DFT results

- CH3C(CH2)CH3* → CH3C(CH)CH3* + H* on the Al-terminated Al3Ti(110) surface: harmonic transition-state theory on RPBE//rev-vdW-DF2 (remark: the surface itself rearranges; the reactant is unbound in this method, so this means little) log10 of the forward rate constant in s⁻¹ (200 °C) -3.8, log10 of the forward rate constant in s⁻¹ (300 °C) -1.2, log10 of the forward rate constant in s⁻¹ (400 °C) 0.6
- the reaction Al(iPr-amd)* → Al* + iPr-amd* on Co(0001), iPr-amd: N,N'-diisopropylacetamidinate: harmonic transition-state theory on rev-vdW-DF2 (remark: this method missed its lab check on barriers; DFT didn't follow the whole path) log10 of the forward rate constant in s⁻¹ (200 °C) -4.1, log10 of the forward rate constant in s⁻¹ (300 °C) -1.5, log10 of the forward rate constant in s⁻¹ (400 °C) 0.4, log10 of the backward rate constant in s⁻¹ (300 °C, per site at unit coverages) 9.1